transition-state theory on optB88-vdW//r²SCAN+rVV10 gives the reaction [C2H5S]* + MoO2Cl2 → Cl* + [C2H5S]MoO2Cl at a full inhibitor layer of ethanethiol (bound by EtSH + OH* → C2H5S* + H2O; 4.5 per nm²) on amorphous Al2O3 with 7.2 OH per nm² (1.11 nm² cell, gas at 10 Pa) (remark: not checked against measurements; one patch of a glass that a learned potential made; the slab has a lower form; with estimated vibrations) a base-10 logarithm of the per-site net rate in s⁻¹ at 250 °C, assuming no competing reactions of 2.1, a base-10 logarithm of the per-site net rate in s⁻¹ at 400 °C, assuming no competing reactions of 1.2 and a base-10 logarithm of the per-site net rate in s⁻¹ at 550 °C, assuming no competing reactions of 0.7. transition-state theory on ωB97M-V//r²SCAN+rVV10 gives the reaction O-H* + BuCCH → O-(BuCCH·H)* (BuCCH = 1-hexyne) on amorphous HfO2 with 6.7×10¹⁴ OH/cm² (surface cell area 1.19 nm², p = 10 Pa) (remark: r2SCAN+rVV10 missed its lab check on sticking probabilities; a lower path may exist; one patch of a glass that a learned potential made) a base-10 logarithm of the per-site net rate in s⁻¹ at 150 °C, assuming no competing reactions of -12.6, a base-10 logarithm of the per-site net rate in s⁻¹ at 250 °C, assuming no competing reactions of -10.6, a base-10 logarithm of the per-site net rate in s⁻¹ at 350 °C, assuming no competing reactions of -9.2 and a base-10 logarithm of the per-site net rate in s⁻¹ at 450 °C, assuming no competing reactions of -8.2. transition-state theory on HSE06-D3(BJ)//r²SCAN+rVV10 gives the reaction O-[C4H12NSi]* + MoO2Cl2 → O-MoOCl2(O[C4H12NSi])* at a full inhibitor layer of bis(dimethylamino)dimethylsilane (bound by SiMe2(NMe2)2 + H* → SiC4H12N* + C2H7N; 2.0 per nm²), less one molecule per cell, on amorphous TiO2 with 4.1×10¹⁴ OH/cm² (surface cell area 1.46 nm², p = 10 Pa) (remark: not checked against measurements; one patch of a glass that a learned potential made; the product can fall back, so it assumes a further step that takes 1 s; with estimated vibrations) a base-10 logarithm of the per-site net rate in s⁻¹ at 250 °C, assuming no competing reactions of -2.7, a base-10 logarithm of the per-site net rate in s⁻¹ at 400 °C, assuming no competing reactions of -5.3 and a base-10 logarithm of the per-site net rate in s⁻¹ at 550 °C, assuming no competing reactions of -7.0. transition-state theory on r²SCAN+rVV10 gives the reaction [C4H9O3P]H* + MoCl5 → [C4H9O3P]MoCl4* + HCl at a full inhibitor layer of butylphosphonic acid (bound by BuPO3H2 + OH* → PC4H10O3* + H2O; 0.7 per nm²) on amorphous SiO2 with a methylated surface, used as a model of SiOCH, having 2.8 Si-CH3 and 1.4 OH per square nanometer (surface cell area 1.45 nm², p = 10 Pa) (remark: not checked against measurements; a chelated product may be lower; one patch of a glass that a learned potential made; the slab may have a lower form; with estimated vibrations) a base-10 logarithm of the per-site net rate in s⁻¹ at 250 °C, assuming no competing reactions of 2.1, a base-10 logarithm of the per-site net rate in s⁻¹ at 400 °C, assuming no competing reactions of 2.2 and a base-10 logarithm of the per-site net rate in s⁻¹ at 550 °C, assuming no competing reactions of 2.0. transition-state theory on rev-vdW-DF2//r²SCAN+rVV10 predicts that the reaction Hf(NO3)4 → HfN4O12* (with its ring open) at a full inhibitor layer of butanethiol (bound by BuSH → C4H9S* + ½ H2; 6.1 per nm²), less one molecule per cell, on clean Cu(111) surface (surface cell area 1.48 nm², p = 10 Pa) (remark: not checked against measurements; from a constrained structure, not a true saddle; the adsorbed precursor is ionized, so this holds only at about one per cell; the inhibitors move aside, over an unknown barrier; the top may be a constrained point on the way into the layer; with estimated vibrations) has a base-10 logarithm of the per-site net rate in s⁻¹ at 150 °C, assuming no competing reactions of -19.9, a base-10 logarithm of the per-site net rate in s⁻¹ at 250 °C, assuming no competing reactions of -16.2 and a base-10 logarithm of the per-site net rate in s⁻¹ at 350 °C, assuming no competing reactions of -13.7. transition-state theory on rev-vdW-DF2//r²SCAN+rVV10 gives the reaction O-H* + RuCp2 → O-Ru(C5H5)* + CpH (RuCp2 = bis(cyclopentadienyl)ruthenium) on a-WO3 with 4.1 OH/nm² (W native oxide model) (surface cell area 1.46 nm², p = 10 Pa) (remark: this method missed its lab check on sticking probabilities; an approximate top, which may be no true saddle; one patch of a glass that a learned potential made; other bonds change too; with estimated vibrations) a base-10 logarithm of the per-site net rate in s⁻¹ at 150 °C, assuming no competing reactions of -3.6, a base-10 logarithm of the per-site net rate in s⁻¹ at 250 °C, assuming no competing reactions of -2.9, a base-10 logarithm of the per-site net rate in s⁻¹ at 350 °C, assuming no competing reactions of -2.4 and a base-10 logarithm of the per-site net rate in s⁻¹ at 450 °C, assuming no competing reactions of -2.0. transition-state theory on rev-vdW-DF2//r²SCAN+rVV10 predicts that the reaction RuO4 → RuO3* + O* at a full inhibitor layer of acetylacetone (enol) (bound by Hacac → C5H7O2* + ½ H2; 3.4 per nm²) on bare TiN(100) (1.78 nm² cell, gas at 10 Pa) (remark: not checked against measurements; each molecule is taken to wait as the bound ion; from a constrained structure, not a true saddle; its electronic state is in doubt; the adsorbed precursor is ionized, so this holds only at about one per cell; the rate leaves out the wait in a deeper state, so may be far too fast; the top may be a constrained point on the way into the layer; with estimated vibrations) has a base-10 logarithm of the per-site net rate in s⁻¹ at 150 °C, assuming no competing reactions of -1.5, a base-10 logarithm of the per-site net rate in s⁻¹ at 250 °C, assuming no competing reactions of 1.0 and a base-10 logarithm of the per-site net rate in s⁻¹ at 350 °C, assuming no competing reactions of 1.8. transition-state theory on optB88-vdW//r²SCAN+rVV10 gives the reaction O-H* + HfCl4 → O-HfCl3* + HCl at a full inhibitor layer of aniline (bound by aniline + OH* → C6H6N* + H2O; 3.6 per nm²) on wurtzite CoO(0001) with 5.7 bridging OH per nm² (a model of native cobalt oxide) (surface cell area 1.40 nm², p = 10 Pa) (remark: not checked against measurements; a higher saddle may lie on the way; from a constrained structure, not a true saddle; the rate leaves out the wait in a deeper state, so may be far too fast; this method nearly closes the oxide's gap; with estimated vibrations) a base-10 logarithm of the per-site net rate in s⁻¹ at 150 °C, assuming no competing reactions of 0.6, a base-10 logarithm of the per-site net rate in s⁻¹ at 250 °C, assuming no competing reactions of 3.0 and a base-10 logarithm of the per-site net rate in s⁻¹ at 350 °C, assuming no competing reactions of 4.0. transition-state theory on r²SCAN+rVV10 gives the reaction [C2H4S2]H* + HfCl4 → [C2H4S2]HfCl3* + HCl at a full inhibitor layer of 1,2-ethanedithiol (bound by ethanedithiol + NH2* → C2H5S2* + NH3; 3.4 per nm²), less one molecule per cell, on amorphous Si3N4 film surface with NH2 and NH site densities of 4.3 and 4.3 nm⁻², respectively (surface cell area 1.16 nm², p = 10 Pa) (remark: not checked against measurements; a lower path may exist; its edge-sharing tetrahedra may be unusually reactive; one patch of a glass that a learned potential made; the reference layer relaxed to a lower form; the slab has a lower form; with estimated vibrations) a base-10 logarithm of the per-site net rate in s⁻¹ at 150 °C, assuming no competing reactions of -3.9, a base-10 logarithm of the per-site net rate in s⁻¹ at 250 °C, assuming no competing reactions of -2.7 and a base-10 logarithm of the per-site net rate in s⁻¹ at 350 °C, assuming no competing reactions of -2.3. transition-state theory on optB88-vdW//r²SCAN+rVV10 gives the reaction OH* + BuPO3H2 → O2P(OH)Bu* + H2O (BuPO3H2 = butylphosphonic acid) on hydroxylated monoclinic ZrO2(-111), with 4.5 bridging OH per nm² (1.33 nm² cell, gas at 10 Pa) (remark: r2SCAN+rVV10 missed its lab check on sticking probabilities; an upper limit; includes a rearrangement of the surface; no saddle was found; with estimated vibrations) a base-10 logarithm of the per-site net rate in s⁻¹ at 150 °C, assuming no competing reactions of 4.3, a base-10 logarithm of the per-site net rate in s⁻¹ at 250 °C, assuming no competing reactions of 4.3, a base-10 logarithm of the per-site net rate in s⁻¹ at 350 °C, assuming no competing reactions of 4.3 and a base-10 logarithm of the per-site net rate in s⁻¹ at 450 °C, assuming no competing reactions of 4.2. transition-state theory on rev-vdW-DF2//r²SCAN+rVV10 predicts that the reaction Ru(EtCp)(NC4H4) → Ru(EtCp)* + NC4H4* (Ru(EtCp)(NC4H4) = (ethylcyclopentadienyl)(pyrrolyl)ruthenium) on clean Ru(0001) surface (surface cell area 1.01 nm², p = 10 Pa) (remark: this method missed its lab check on sticking probabilities; a higher saddle may lie on the way; crowded by its periodic images; the adsorbed molecule has a nearly broken bond; the product can fall back, so it assumes a further step that takes 1 s) has a base-10 logarithm of the per-site net rate in s⁻¹ at 150 °C, assuming no competing reactions of -3.7, a base-10 logarithm of the per-site net rate in s⁻¹ at 250 °C, assuming no competing reactions of -2.8, a base-10 logarithm of the per-site net rate in s⁻¹ at 350 °C, assuming no competing reactions of -2.1 and a base-10 logarithm of the per-site net rate in s⁻¹ at 450 °C, assuming no competing reactions of -1.6. transition-state theory on HSE06-D3(BJ)//r²SCAN+rVV10 predicts that the reaction O-H* + Mo(MeCp)(CO)2(NO) → O-Mo(CO)2(NO)* + MeCpH (Mo(MeCp)(CO)2(NO) = dicarbonyl(methylcyclopentadienyl)(nitrosyl)molybdenum) on Cu2O(100) model of the Cu native oxide, with 5.6 bridging OH sites per nm² (surface cell area 1.43 nm², p = 10 Pa) (remark: r2SCAN+rVV10 missed its lab check on sticking probabilities) has a base-10 logarithm of the per-site net rate in s⁻¹ at 150 °C, assuming no competing reactions of -5.5, a base-10 logarithm of the per-site net rate in s⁻¹ at 250 °C, assuming no competing reactions of -4.8, a base-10 logarithm of the per-site net rate in s⁻¹ at 350 °C, assuming no competing reactions of -4.3 and a base-10 logarithm of the per-site net rate in s⁻¹ at 450 °C, assuming no competing reactions of -3.9. transition-state theory on HSE06-D3(BJ)//r²SCAN+rVV10 gives the reaction Si-H* + butanal → Si-(butanal·H)* on Si(100) (2×1) reconstructed surface with every dimer atom capped by one H (surface cell area 1.18 nm², p = 10 Pa) (remark: r2SCAN+rVV10 missed its lab check on sticking probabilities) a base-10 logarithm of the per-site net rate in s⁻¹ at 150 °C, assuming no competing reactions of -10.5, a base-10 logarithm of the per-site net rate in s⁻¹ at 250 °C, assuming no competing reactions of -8.6, a base-10 logarithm of the per-site net rate in s⁻¹ at 350 °C, assuming no competing reactions of -7.2 and a base-10 logarithm of the per-site net rate in s⁻¹ at 450 °C, assuming no competing reactions of -6.3. transition-state theory on rev-vdW-DF2//r²SCAN+rVV10 predicts that the reaction Hf(NMe2)4 → Hf(NMe2)3* + NMe2* (Hf(NMe2)4 = tetrakis(dimethylamido)hafnium) at a full inhibitor layer of HCOOH (bound by HCOOH → CHO2* + ½ H2; 7.4 per nm²), less one molecule per cell, on bare W(110) (1.48 nm² cell, gas at 10 Pa) (remark: not checked against measurements; the inhibitors move aside, over an unknown barrier; the product can fall back, so it assumes a further step that takes 1 s; with estimated vibrations) has a base-10 logarithm of the per-site net rate in s⁻¹ at 150 °C, assuming no competing reactions of -20.4, a base-10 logarithm of the per-site net rate in s⁻¹ at 250 °C, assuming no competing reactions of -20.2 and a base-10 logarithm of the per-site net rate in s⁻¹ at 350 °C, assuming no competing reactions of -20.1. transition-state theory on rev-vdW-DF2//r²SCAN+rVV10 gives the reaction CF3COOH → C2OF3* + O* + H* (in which further bonds part too) on bare Mo(110) (1.12 nm² cell, gas at 10 Pa) (remark: this method missed its lab check on sticking probabilities; other bonds change too) a base-10 logarithm of the per-site net rate in s⁻¹ at 150 °C, assuming no competing reactions of 4.4, a base-10 logarithm of the per-site net rate in s⁻¹ at 250 °C, assuming no competing reactions of 4.3, a base-10 logarithm of the per-site net rate in s⁻¹ at 350 °C, assuming no competing reactions of 4.3 and a base-10 logarithm of the per-site net rate in s⁻¹ at 450 °C, assuming no competing reactions of 4.3. transition-state theory on rev-vdW-DF2//r²SCAN+rVV10 predicts that the reaction MoCl5 → MoCl4* + Cl* at a full inhibitor layer of trimethoxy(propyl)silane (bound by Si(nPr)(OMe)3 → SiC6H15O3* + ½ H2; 1.8 per nm²), less one molecule per cell, on clean Pt(111) surface (surface cell area 1.67 nm², p = 10 Pa) (remark: not checked against measurements; its electronic state is in doubt; the product can fall back, so it assumes a further step that takes 1 s; with estimated vibrations) has a base-10 logarithm of the per-site net rate in s⁻¹ at 250 °C, assuming no competing reactions of 0.2, a base-10 logarithm of the per-site net rate in s⁻¹ at 400 °C, assuming no competing reactions of 0.3 and a base-10 logarithm of the per-site net rate in s⁻¹ at 550 °C, assuming no competing reactions of 0.4. transition-state theory on optB88-vdW//r²SCAN+rVV10 gives the reaction Mo(C6H6)2 → Mo(C6H6)* + C6H6 on amorphous Ta2O5 with 4.7×10¹⁴ OH/cm² (surface cell area 1.27 nm², p = 10 Pa) (remark: r2SCAN+rVV10 missed its lab check on sticking probabilities; a lower path may exist; a structure isn't fully relaxed; one patch of a glass that a learned potential made; the adsorbed product is no minimum; the products lie above the transition state; the slab has a lower form; with estimated vibrations) a base-10 logarithm of the per-site net rate in s⁻¹ at 150 °C, assuming no competing reactions of -15.8, a base-10 logarithm of the per-site net rate in s⁻¹ at 250 °C, assuming no competing reactions of -11.2, a base-10 logarithm of the per-site net rate in s⁻¹ at 350 °C, assuming no competing reactions of -8.9 and a base-10 logarithm of the per-site net rate in s⁻¹ at 450 °C, assuming no competing reactions of -7.3. transition-state theory on HSE06-D3(BJ)//r²SCAN+rVV10 predicts that the reaction O-H* + Ru(tmm)(CO)3 → O-Ru(CO)3(tmm·H)* (Ru(tmm)(CO)3 = tricarbonyl(trimethylenemethane)ruthenium) on a-MoO3 surface (4.1 OH nm⁻²) representing the native oxide of molybdenum (surface cell area 1.46 nm², p = 10 Pa) (remark: r2SCAN+rVV10 missed its lab check on sticking probabilities; one patch of a glass that a learned potential made; the product can fall back, so it assumes a further step that takes 1 s) has a base-10 logarithm of the per-site net rate in s⁻¹ at 150 °C, assuming no competing reactions of -0.2, a base-10 logarithm of the per-site net rate in s⁻¹ at 250 °C, assuming no competing reactions of -1.2, a base-10 logarithm of the per-site net rate in s⁻¹ at 350 °C, assuming no competing reactions of -3.1 and a base-10 logarithm of the per-site net rate in s⁻¹ at 450 °C, assuming no competing reactions of -4.5.